Simulation summary

1. Ac5CHgI in No. 107: r²SCAN density 8.51 g/cm³, energy above competing phases 163 meV/atom, cohesive energy 3.76 eV/atom, states at Fermi level 0.73 per eV per atom
2. CuMg4Rh in No. 124: r²SCAN formation energy -0.21 eV per atom
3. Bi2Pd in No. 225: PBEsol formation energy -0.28 eV per atom
4. Sc7Zn2B10 in Cmmm, spin-orbit: if heavy: phonons alone in r2SCAN, at 300 K phonon-limited resistivity at 300 K 21.79 μΩ cm, mean free path of electrons at 300 K in r2SCAN, with any correction for spin-orbit coupling 7.0 nm